Computed values

formula & theory & remark & ΔG^‡ at 298 K, 1 bar for one step, referenced to isolated reactants [kJ/mol] & ΔG^‡ at 500 K, 1 bar for one step, referenced to isolated reactants [kJ/mol] & ΔG^‡ at 700 K, 1 bar for one step, referenced to isolated reactants [kJ/mol] \\
\hline
the gas-phase reaction AlMeCl2 + HF → AlMeFCl + HCl & ωB97M-V//PBE0-D3(BJ) & not checked against measurements; the saddle lies below the separated products; the reactants first form a complex; the barrier from the reactants' complex may be much higher & 5 & 36 & 66 \\